Calculations on the (110) face of Ti-In-Al compound Ti3InAl2 (P4/mmm, No. 123) (film thickness 8.1 Å) with DFT-LDA yield a density of states within about 0.2 eV of the Fermi level of 1.183 states/eV per atom. Calculations on the point defect Va_F[0] (next to 2 Mn) in MgMn2P2O8F2 (P1, No. 1) (30-atom supercell) with GGA-PBEsol (remark: doubtful: the cell isn't fully relaxed) yield a theoretical widest gap near the Fermi level of 0.456 eV and a theoretical gap between filled and empty levels of 0.064 eV. Calculations on the (11-20) face of ZrPd2O6 (zirconium palladium oxide) (P-31m, No. 162) (film thickness 10.2 Å) with AM05 yield an ionization energy of 6.36 eV. Calculations on the point defect As_Al in B2 cobalt aluminide (dopant: As, 25%) with r²SCAN+SOC yield a density of states within about 0.4 eV of the Fermi level of 0.267 states/eV per atom, a net spin moment of the cell of 2.588 μB, a largest spin moment on one atom of 0.754 μB and a largest orbital moment on one atom, in size of 0.018 μB. With GGA-PBEsol, we obtain for the (11-20) surface of NaF3 (R-3m) (5.6 Å film) a theoretical band gap of 1.82 eV. Calculations on the point defect B_Be in BeCN2 (I-42d, No. 122) (1/12 substitution) with HSE yield a theoretical widest gap near the Fermi level of 4.188 eV, a theoretical gap between filled and empty levels of 0.248 eV, a net spin moment of the cell of 1 μB and a largest spin moment on one atom of 0.106 μB. With GGA-PBEsol, we obtain for Ge3Si2C (P3m1) a lattice constant a of 3.705 Å, a lattice constant c of 9.189 Å, a density of 4.349 g/cm³, a mean distance to the nearest neighbour of 2.189 Å and a shortest distance between two atoms of 1.982 Å. With HSE, we obtain for Ag6InSb (silver indium antimonide) (P4/mmm, No. 123) a density of states within about 0.4 eV of the Fermi level of 0.233 states/eV per atom. Calculations on the point defect Rb_Ba in BaPtAuAs2 (barium platinum gold arsenide) (Cmme, No. 67) (1/6 substitution) with r²SCAN+SOC yield a density of states within about 0.4 eV of the Fermi level of 0.318 states/eV per atom. With r²SCAN, we obtain for the point defect Sn_In in Mg-Ag-In compound Mg8Ag2In (Imm2, No. 44) (1/4 substitution) a substitution energy of -0.05 eV. Calculations on the point defect Va_Mo[0] in Na4MoN2O2 (P-1, No. 2) (36-atom supercell, referenced to the pure elements) with r²SCAN+rVV10 (remark: doubtful: it includes the strain energy of another functional's geometry) yield a formation energy of 6.54 eV. With GGA-PBEsol, we obtain for the point defect Va_O[0] (site 2 of 2) in IrAl2O6 (iridium aluminum oxide) (P4_2/mnm, No. 136) (36-atom supercell, referenced to the pure elements) a formation energy of 2.70 eV. With r²SCAN+D3(BJ), we obtain for ScAlSe3 (Cmc21) a hole mass (harmonic mean over directions) of 0.620 m_e. With r²SCAN+rVV10, we obtain for the (10-10) surface of LaRh2NiGa4 (R-3m) (3.6 Å film) a work function of 3.96 eV. With GGA-PBEsol, we obtain for a (11-20)-oriented Cu2AsCl surface (P3m1, No. 156) (film thickness 6.6 Å) (remark: doubtful) a density of states within about 0.2 eV of the Fermi level of 0.244 states/eV per atom. With GGA-PBEsol, we obtain for a (010)-oriented slab of FeCoSi (iron cobalt silicide) (around 7 angstroms thick, outermost cobalt swapped out for zirconium) a net magnetic moment of 0.49 μB/atom.